Computed values

| Crystal | Symmetry | Case | Method | Remark | Softest optical mode frequency at q = 0 (negative if unstable) [1/cm] |
|---|---|---|---|---|---|
| Ga2SbBi | P4mm | under an applied pressure of 6 GPa | vdW-DF2 | doubtful: it relaxed to a cell whose proportions differ from the given one's by over 8% | 55.92 |
| CrMoO6 | P4mm | - | PET-OMAD-S (machine-learned potential) | - | -171.5 |